Calculated properties

Ti2RhPtCu2Al2 (space group P-4m2, tetragonal) | DFT (r2SCAN) | rigidity modulus 49.9 GPa | modulus of elasticity in tension 137 GPa | Poisson's ratio ν 0.37 | ρ_calc 8.49 g/cm3 | hydrostatic bulk modulus 179 GPa | elastic anisotropy (universal index) 2.8